1. Pr2GeI2 (P-3m1): r2SCAN+rVV10 electron density of states mass 1.0 m_e, effective density of conduction states at 300 K 2.6e+19 per cm³, distance to the next conduction band 2.43 eV, hole mass 1.1 m_e, hole density of states mass 2.1 m_e, effective density of valence states at 300 K 7.5e+19 per cm³
2. Ca3LaSn2 (Pmc21): r2SCAN meta-GGA site moments (La) 0.22 μB
3. Ti₂Rh₃ (I4/mmm, no. 139): r2SCAN meta-GGA states at the Fermi level 0.75 per eV per atom
4. NaMn₃(CO₃)₄ (R32, no. 155): r2SCAN+U magnetisation 0.76 T, spin polarisation at Fermi level 100 %